Compound; System; Functional; Remark; Initial-state O 1s binding-energy shift (relative to its element's mean in the defect-free film) [eV]; Initial-state O 1s binding-energy shift (relative to the same atom without the defect) [eV]
amorphous InGaZnO4; "O atom (bonded to 4 Zn; 2.97 Å from the defect) at an O vacancy holding one H (charge +1; as H on metal; the missing O was bonded to 1 In, 1 Ga and 1 Zn; nearest metals Ga at 2.0 Å, Zn at 2.0 Å, In at 2.5 Å, Zn at 3.2 Å and In at 3.4 Å)"; r2SCAN; "not checked against measurements; a learned potential made the glass; without the cell's charged background, about 0.2 eV higher per unit of positive charge; with the core hole its sign may differ"; -0.06; 0.14